Calculated properties

Compound	Space group	Theory	N(E) within ~0.4 eV of E$_{F}$ [states/eV per atom]
BaHfSbP	Cm	DFT (LDA)	0.305
hexagonal Ni$_{2}$SnSb	P-6m2, no. 187	TM	0.454